Calculated properties

MgIn2Ga (I-4m2), (110) surface, 8.8 Å film by r2SCAN+D4 → electron work function 4.11 eV
Ti₄VBi₂ (No. 140), (100) face, 10.4-Å-thick slab by DFT-r2SCAN → near-Fermi-level density of states (DOS, window half-width ≈ 0.2 eV) 0.929 states/eV per atom
Ba2CaBiO6 (R-3), neutral O vacancy, 30-atom cell by DFT-r2SCAN → near-Fermi-level density of states (DOS, window half-width ≈ 0.4 eV) 0.619 states/eV per atom
Ca₂PdAu₃In₂ (No. 156), Ba substituting for Ca (14-fold site), 1/8 substitution by r2SCAN+SOC (remark: doubtful: it includes the strain energy of another functional's geometry) → substitutional energy 0.84 eV
La₃Cu₄Al₄ (No. 121), Co substituting for Cu, 1/12 substitution by DFT-PBEsol → near-Fermi-level density of states (DOS, window half-width ≈ 0.4 eV) 0.641 states/eV per atom
KAuCl2 (C2/m), (100) surface, 16.3 Å film by DFT-HSE06 → VBM depth below vacuum 7.31 eV
AuCu₄ (No. 139), (110) face, 5.8-Å-thick slab by DFT-r2SCAN → near-Fermi-level density of states (DOS, window half-width ≈ 0.2 eV) 0.322 states/eV per atom
ScRuC₂ (No. 129) by DFT-PBEsol → near-Fermi-level density of states (DOS, window half-width ≈ 0.4 eV) 0.494 states/eV per atom
Ti₂TaMoPt₄Al₈ (No. 42) by EAM (force field) → atomic volume 16.2 Å³ per atom
NaSbS2, (001) film, about 11 Å thick by optB86b-vdW → calculated VBM–CBM gap 0.43 eV
Zn₅SSe₃Te (No. 1) by DFT-r2SCAN → lattice parameter a 4.035 Å, b lattice parameter 5.686 Å, unit-cell edge length c 10.67 Å
IrCo₂Al (No. 123), (110) face, 9.2-Å-thick slab by MS-PBEl (remark: doubtful: it includes the strain energy of another functional's geometry) → surface energy σ 2.14 J/m^2
HfNiP (Pnma), (010) surface, 7.3 Å film by DFT-HSE06 → calculated VBM–CBM gap 0.00 eV
SnHgMg₂S₃Te (No. 44) by DFT-HSE06 → near-Fermi-level density of states (DOS, window half-width ≈ 0.4 eV) 0.105 states/eV per atom
Cd₃HgS₂Te₂ (No. 160), I substituting for S (next to 4 Cd), 1/8 substitution by DFT-r2SCAN → lattice parameter a 4.460 Å, unit-cell edge length c 43.56 Å, mean dopant–neighbour distance over the 4 closest atoms 3.064 Å, atomic volume change ΔΩ/Ω0 3.611 %
Ti₆CuAl (No. 187), neutral native Ti interstitial, 24-atom supercell, elemental reference states by r2SCAN+D3(BJ)-ATM → energy of formation 2.12 eV